| compound | symmetry | theory | formation energy [eV per atom] |
|---|---|---|---|
| monoclinic Rb3Na2US6 | C2/m, no. 12 | r²SCAN+rVV10 | -1.34 |
| GaTaO4 | Pnc2 | DFT-r2SCAN | -2.66 |
| Ti4Ta2C3Sb3 | C2/c | DFT-r2SCAN | -0.67 |
| C<sub>15</sub>H<sub>13</sub>ClN<sub>2</sub>O<sub>3</sub> | No. 2 | r²SCAN+rVV10 | -0.26 |
| FrAgO | I4/mmm | r²SCAN+rVV10 | -0.83 |
| Ti<sub>2</sub>VS<sub>4</sub> | No. 12 | DFT-r2SCAN | -1.56 |
| Sr<sub>3</sub>SnBr<sub>4</sub>F<sub>4</sub> | No. 99 | DFT-r2SCAN | -2.94 |
| MgZr3Ir4 | R-3m | DFT-r2SCAN | -0.84 |
| Ru2AlGe | Pmma | DFT-r2SCAN | -0.51 |
| Tl<sub>2</sub>ThSe<sub>3</sub> | No. 12 | r²SCAN+rVV10 | -1.26 |
| Na3BiNp2Se6 | C2/m | r²SCAN+rVV10 | -1.44 |
| FeNi<sub>6</sub>Pd<sub>2</sub> | No. 12 | DFT-r2SCAN | -0.03 |